First-principles data

| crystal | symmetry | case | functional | N(E) within ~0.2 eV of E$_F$ [states/eV per atom] | strain energy per atom [meV per atom] | average in-plane stress (σ$_{xx}$ + σ$_{yy}$)/2 (tensile > 0) [GPa] |
|---|---|---|---|---|---|---|
| RhLaAs | #109 | ε$_{biax}$ = -2.25% in the (001) plane | DFT (PBEsol) | 0.510 | 6.995 | -2.413 |